Computed values

Pt3Pd (I4/mmm) by MACE-MPA-0 (machine-learned potential) => cell volume per atom 16 Å^3/atom
monoclinic TiGeSi (C2/c, monoclinic) by optB88-vdW => cell volume per atom 15 Å^3/atom
rhombohedral Rb4HgP2 (R-3m, rhombohedral) by DFT-PBEsol => cell volume per atom 39 Å^3/atom
cubic Mg2AlNbO6 (Fm-3m, cubic) by WC => cell volume per atom 11 Å^3/atom
orthorhombic SrPb4S5 (Immm, orthorhombic) by DFT (LDA) => cell volume per atom 25 Å^3/atom
Sn2Si3C4Ge (P3m1), +1% uniaxial strain along [11-20] by DFT-r2SCAN => cell volume per atom 15 Å^3/atom
Al6N5P (P31m), -2.4% biaxial strain in the (0001) plane by DFT-PBEsol => cell volume per atom 11 Å^3/atom
tetragonal Ru3Zn (P4/mmm, tetragonal) by SCAN+rVV10 => cell volume per atom 13 Å^3/atom